DFT results

[DFT-PBE] Nd₅Mn₂B₂C₅ (space group Cmmm, no. 65): cell length a = 8.109 angstrom, b lattice parameter = 15.35 angstrom, lattice constant c = 3.586 angstrom
[DFT-PBEsol] ordered Zn₂Ge₀.₅Si₀.₅O₄ (space group I4̄, no. 82), +0.75% uniaxial strain parallel to [001]: cell length a = 7.055 angstrom, lattice constant c = 6.580 angstrom, ρ_calc = 4.971 g/cm³, average nearest-neighbor distance = 1.777 angstrom, smallest first-neighbour distance of oxygen = 1.651 angstrom, longest O bond length in the first coordination shell = 1.956 angstrom
[DFT-PBEsol] SbNbAs₂I₂ (space group Imm2, no. 44): cell length a = 7.639 angstrom, b lattice parameter = 8.498 angstrom, lattice constant c = 11.10 angstrom, ρ_calc = 5.698 g/cm³, average nearest-neighbor distance = 2.683 angstrom
[DFT-PBE] alpha-gallium orthophosphate, (0001) biaxial strain, ε = +1.2%: cell length a = 5.070 angstrom, lattice constant c = 11.19 angstrom, ρ_calc = 3.294 g/cm³, average nearest-neighbor distance = 1.596 angstrom, smallest first-neighbour distance of phosphorus = 1.547 angstrom, longest P bond length in the first coordination shell = 1.548 angstrom; vs lab value: unstrained GaPO4 (P3121): a = 4.903, c = 11.051 Å (291 K, powder X-ray diffraction); unstrained GaPO4 (trigonal (quartz form), P3121): density = 3.54 g/cm³ (X-ray density)